Calculated properties

Sr2FeNiO6 (Fm-3m), neutral V_Fe center, supercell of 40 atoms by r2SCAN (remark: doubtful) => total spin moment m_s of the cell 17.46 Bohr magnetons
TlSn2Br5 (Fmmm), Cd_Tl center, 1-in-4 replacement by PBEsol => total spin moment m_s of the cell 1 Bohr magnetons, maximum site-projected spin moment 0.398 Bohr magnetons